Computed values

We ran r2SCAN with HSE06 band edges on the point defect N_O in monoclinic Sm(IO₃)₃ [No. 14] (Wyckoff position 4e at (0.36, 0.66, 0.05), chemical potentials fixed by the host's decomposition products) and found that its formation energy (E_F = E_g/2) is 4.86 eV.

When the (0001) surface of Zr6FeZn2 [P-62m] (ending in Zr3Zn2 over Zr3Fe) is calculated with DFT (r2SCAN), the work function Φ is 3.33 eV.

We ran DFT (r2SCAN) on monoclinic Sr₂P₆O₁₇ [No. 4] and found that its E_form is -2.57 eV atom⁻¹.

When Pᵢ migration in bixbyite Sc₂O₃ [No. 206] (net charge +5) is calculated with DFT (r2SCAN) (remark: r2SCAN's barrier changed by -0.66 eV from the smaller supercell to the larger, so it may not be converged in the cell's size), the 3D migration barrier is 2.35 eV.